First-principles data

TaN (tantalum mononitride) (space group #187), decohesion at a (10-10) layer of silicon atoms substituting for nitrogen, WC-type, Si at 2.95 atoms/nm² (1 per 4 primitive cells of the plane), neutral cell, cleavage between planes 1.70 Å apart, N outermost on one fracture face and Ta on the other by r2SCAN (remark: not checked against measurements; r2SCAN probably overstates the clean faces' magnetism; the clean faces are a reconstruction, which may need heat to form) -> change in the relaxed work of separation per Si atom (its segregation energy from the crystal to the new surface, negative if it embrittles) -3.23 eV, relative change in the relaxed work of separation (from the pure crystal's) -36.7 %, relaxed work of separation (both faces together) 2.64 J/m²
amorphous In-Ga-Zn oxide (In:Ga:Zn = 3:1:1), O atom (neighbours Zn at 1.93 Å (which has 4 O), In at 2.10 Å (5 O), In at 2.18 Å (6 O), In at 2.22 Å (6 O)), defect-free, quenched sample 5 by r2SCAN (remark: not checked against measurements; a learned potential made the glass) -> initial-state O 1s binding-energy shift (relative to its element's mean in the defect-free film) 0.25 eV